Simulation summary

With HISS, we obtain for O_2Ge≡Si• near the interface of SiO2 on Ge(001) (1.1 Å into the amorphous SiO2 from interface 2, total charge +1, reaction: Si-H → bare Si + H in a nearby bond) (remark: one path at one site in one model; the same calculation in HSE06 missed its lab check) an E_FS relative to neutral passivated site + hole at Ge VBM of 2.21 eV.